Simulation summary

1. hcp Ru asymmetric 77° GB (9 -5 -4 -3)/(-3 8 -5 -7) with interstitial O, site ranked 73 of 116 from the most stable by a learned potential, 1.09 solute atoms per nm²: DFT-PBEsol (remark: not checked against measurements) segregation energy from its most stable site in bulk Ru (negative if bound) -0.57 eV